crystal & symmetry & method & result \\
\hline
RbZn₂(BO₃)Br₂ & R32 & r2SCAN & abs(CQ) for Zn 5.72 MHz; highest Zn NQR frequency 1.72 MHz; electric field gradient Vzz at B 2.54 ×10²¹ V/m²; η of the EFG at B 0.00; abs(CQ) for B 2.50 MHz; highest B NQR frequency 1.25 MHz \\
Cu3ZnSi & R-3m & r2SCAN & abs(CQ) for Zn 18.0 MHz; highest Zn NQR frequency 5.41 MHz; electric field gradient Vzz at Si -5.57 ×10²¹ V/m²; η of the EFG at Si 0.00 \\
Rb₂NaAmCl₆ & C2/m & r2SCAN+rVV10 & abs(CQ) for Na 0.418 MHz; highest Na NQR frequency 0.222 MHz \\
Rb₂WBr₂Cl₄ & I4/mmm & r2SCAN+U+rVV10 & abs(CQ) for Cl 22.0 MHz; highest Cl NQR frequency 11.4 MHz \\